First-principles data

formula & symmetry & system & method & remark & result \\
\hline
Y2Si3O3N4 & P-421m & - & DFT-r2SCAN & - & maximum Pockels coefficient r$_{max}$ 0.96 pm/V; maximum n³r 8.21 pm/V; maximum electro-optic figure of merit n³r/ε (ε along the field) 0.68 pm/V \\
α-FeSO4 & Cmcm & - & r²SCAN+U & - & average on-site harmonic force constant for iron 152 N/m; average on-site harmonic force constant for sulfur 1230 N/m; average on-site harmonic force constant for oxygen 367 N/m \\
SeTe$_{3}$Zn$_{4}$ & P$\bar{4}$3m & Te 3d5/2 core level & DFT-HSE06 & - & binding energy relative to the valence band maximum 569.04 eV \\
Ba$_{2}$H$_{6}$Os & Fm$\bar{3}$m & at 300 kelvin & DFT-r2SCAN & - & lattice thermal conductivity κ$_{L}$ 9.1 W/m·K; lattice thermal conductivity κ$_{l}$ in the absence of isotopic disorder 9.2 W/m·K; lattice contribution to the thermal conductivity with 100 nm grains 5.6 W/m·K; lattice thermal diffusivity α$_{L}$ 6.2 mm²/s; isochoric heat capacity Cv 1.47 MJ/(m³ K); mode-heat-capacity-weighted average anharmonic linewidth as a percentage of frequency 4.8 \\
LaOSe & Cmce & at 600 kelvin & DFT-r2SCAN & - & κ$_{L}$ along a 0.87 W/m·K; b-axis lattice thermal conductivity 1.8 W/m·K; lattice thermal conductivity κ$_{l}$ in the c direction 1.7 W/m·K \\
Ag$_{2}$Mo$_{3}$O$_{16}$Te$_{3}$ & C2 & holes & r²SCAN + spin-orbit coupling & The holes are so heavy that they may hop rather than move in bands, which the calculation assumes & Seebeck coefficient at 600 K and a carrier concentration of 1e+18 cm⁻³ 750 uV/K; Seebeck coefficient at 600 K and a carrier concentration of 1e+19 cm⁻³ 552 uV/K; Seebeck coefficient at 600 K and a carrier concentration of 1e+20 cm⁻³ 354 uV/K; Seebeck coefficient at 600 K and a carrier concentration of 1e+21 cm⁻³ 156 uV/K \\
Mg$_{2}$STe & P3m1 & - & r²SCAN and r²SCAN+rVV10 & - & high-frequency dielectric constant 4.50; ε$_{ionic}$ 2.75; refr. index 2.12; double refraction 0.016; reflectance in the transparent region below the gap 0.129; electronic dipole polarizability 14.2 Å³ per formula unit \\
potassium tetrasilicate & P6$_{3}$/m & - & DFT-r2SCAN & - & average on-site harmonic force constant for potassium 40 N/m; average on-site harmonic force constant for silicon 692 N/m; average on-site harmonic force constant for oxygen 364 N/m \\
IrK$_{2}$Nd$_{2}$O$_{7}$ & R$\bar{3}$c & - & DFT-r2SCAN & - & enthalpy of formation -2.29 eV atom⁻¹ \\
tavorite-type lithium iron fluorosulfate & - & - & r²SCAN+U & - & root-mean-square displacement of fluorine atoms along a at 298 K 0.120 Å; u$_{rms}$(F) along b at 298 K 0.116 Å; root mean square atomic displacement (F, ∥ c, 298 K) 0.102 Å \\
Ca$_{6}$FGe$_{2}$N & Fm$\bar{3}$m & - & r²SCAN + spin-orbit coupling & The undoped crystal's own electrons and holes change the coefficient by 10 μV/K or more up to 10¹⁸ per cm³ at 600 K and up to 10¹⁹ at 900 K, and the second set's often at heavier doping and lower temperature too. Those values hang on the gap, and on giving electrons and holes the same relaxation time. r2SCAN usually makes a gap too narrow. HSE06 gives these bands a gap of 0.66 eV & intrinsic thermopower at 300 K with a scattering rate proportional to the density of states 64 uV/K; intrinsic thermopower at 600 K with a scattering rate proportional to the density of states 25 uV/K; intrinsic thermopower at 900 K with a scattering rate proportional to the density of states 10 uV/K \\
BiSiTe$_{3}$ & P$\bar{3}$1m & holes & HSE06 + spin-orbit coupling & - & Seebeck coefficient at 900 K and a carrier concentration of 1e+18 cm⁻³ -40 uV/K; Seebeck coefficient at 900 K and a carrier concentration of 1e+19 cm⁻³ 282 uV/K; Seebeck coefficient at 900 K and a carrier concentration of 1e+20 cm⁻³ 231 uV/K; Seebeck coefficient at 900 K and a carrier concentration of 1e+21 cm⁻³ 95 uV/K \\
HfMgN$_{2}$ & I4$_{1}$/amd & holes & r²SCAN + spin-orbit coupling & - & Seebeck coefficient at 600 K and a carrier concentration of 1e+18 cm⁻³ 590 uV/K; Seebeck coefficient at 600 K and a carrier concentration of 1e+19 cm⁻³ 394 uV/K; Seebeck coefficient at 600 K and a carrier concentration of 1e+20 cm⁻³ 213 uV/K; Seebeck coefficient at 600 K and a carrier concentration of 1e+21 cm⁻³ 92 uV/K \\
zinc phosphorus triselenide & R$\bar{3}$ & conduction-band electrons & HSE06 + spin-orbit coupling & - & Seebeck coefficient at 600 K and a carrier concentration of 1e+18 cm⁻³ -405 uV/K; Seebeck coefficient at 600 K and a carrier concentration of 1e+19 cm⁻³ -216 uV/K; Seebeck coefficient at 600 K and a carrier concentration of 1e+20 cm⁻³ -93 uV/K; Seebeck coefficient at 600 K and a carrier concentration of 1e+21 cm⁻³ -90 uV/K \\
zinc titanium nitride & I$\bar{4}$2d & conduction-band electrons & HSE06 + spin-orbit coupling & - & Seebeck coefficient at 600 K and a carrier concentration of 1e+18 cm⁻³ -533 uV/K; Seebeck coefficient at 600 K and a carrier concentration of 1e+19 cm⁻³ -336 uV/K; Seebeck coefficient at 600 K and a carrier concentration of 1e+20 cm⁻³ -154 uV/K; Seebeck coefficient at 600 K and a carrier concentration of 1e+21 cm⁻³ -42 uV/K \\
K6MnTe4 & P63mc & at 300 K & r²SCAN+rVV10 & - & phonon frequency below which 50% of the heat is carried 23 cm⁻¹; phonon frequency below which 90% of the heat is carried 63 cm⁻¹ \\
gurimite (barium orthovanadate) & - & holes & r²SCAN + spin-orbit coupling & - & Seebeck coefficient at 600 K and a carrier concentration of 1e+18 cm⁻³ 808 uV/K; Seebeck coefficient at 600 K and a carrier concentration of 1e+19 cm⁻³ 610 uV/K; Seebeck coefficient at 600 K and a carrier concentration of 1e+20 cm⁻³ 412 uV/K; Seebeck coefficient at 600 K and a carrier concentration of 1e+21 cm⁻³ 220 uV/K \\
Ba$_{4}$Ge$_{2}$MgN$_{6}$ & Fddd & - & DFT-r2SCAN & - & maximum polar-mode LO frequency ω$_{LO}$ 754 cm⁻¹ \\
Bi$_{4}$O$_{4}$Se$_{3}$ & Amm2 & - & DFT-r2SCAN & - & average electronic dielectric constant 11.07 \\
KNbO(P2O7) & P21/c & - & DFT-r2SCAN & - & ω$_{max}$ 1316 cm⁻¹; zone-center wavenumber ν$_{LO}$ of the highest longitudinal mode 1316 cm⁻¹; mean vibrational frequency 472 cm⁻¹; first-moment Debye temperature 905 K; largest phonon band gap 160 cm⁻¹; energy of zero-point lattice vibrations 87.7 meV per atom \\
NSe$_{2}$ & P1 & - & r²SCAN and r²SCAN+rVV10 & - & maximum Pockels coefficient r$_{max}$ 12.0 pm/V; maximum n³r 188 pm/V; maximum electro-optic figure of merit n³r/ε (ε along the field) 31.7 pm/V \\
Na4WO5 & P-1 & - & DFT-r2SCAN & - & root-mean-square displacement of oxygen atoms along a at 298 K 0.081 Å; u$_{rms}$(O) along b at 298 K 0.086 Å; root mean square atomic displacement (O, ∥ c, 298 K) 0.086 Å \\
CHf$_{2}$ & Fd$\bar{3}$m & - & DFT-r2SCAN & - & phonon cutoff energy 83 meV \\
AgSbO3 & C2/m & - & DFT-r2SCAN & - & Ag-projected mean phonon frequency 87 cm⁻¹; Sb-projected mean phonon frequency 232 cm⁻¹; O-projected mean phonon frequency 455 cm⁻¹ \\